First-principles data

Crystal	Space group	Functional	Density [g/cm³]	Energy above competing phases [meV/atom]	Cohesive energy [eV/atom]	States at Fermi level [per eV per atom]
NiVB2	Pnma, orthorhombic	DFT-r2SCAN	6.37	81	5.98	0.38